{"formula": "amorphous-phase Zn2SiO4", "case": "reaction Si-O + H2O → Si-OH + H-O of one molecule with one Si-O bond, for a representative 1.66 Å bond between the Si under attack (bound to 4 O) and the leaving-group O (bound to 2 Si and 1 Zn, at 120° and 121° to the bond)", "xc": "r2SCAN on r2SCAN+rVV10 geometries", "remark": "barely checked against measurements; a learned potential made the glass; other bonds change too; probably about 0.2 eV too low, to judge by coupled cluster on molecules; the search is unsure in glasses with a metal; the highest of 2 saddles; includes the molecule's move from another atom, where it may react more easily", "barrier to reaction from the molecule's energetically most favourable state beside the bond [eV]": 1.57}
{"formula": "otherwise H-passivated Si(110) surface", "case": "reaction BH2* + H* → BH* + H2(g) (elimination from an adsorbed fragment; the group's H leaves with the other site's H, and its B atom bonds to that site) at two bonded surface atoms (Si-BH2 and Si-H), cell area 1.25 nm²", "xc": "HSE06-D3(BJ)//r2SCAN+rVV10", "remark": "not checked against measurements; an unconfirmed saddle", "energy barrier [eV]": 2.04, "back-reaction barrier from the surface-bound products [eV]": 0.06}